- [Sn(C3H4N2)2(H2O)2]2+ cation in aqueous media, distorted seesaw, singlet, ligand bound by 2 ring N, protonated at ring N ×2; ligand, in any protonation state: imidazole: ωB97M-V/SMD//B3LYP-D4 with no outer waters Wiberg bond order from Sn to the ligand's ring N 0.49, Wiberg bond order from Sn to water 0.24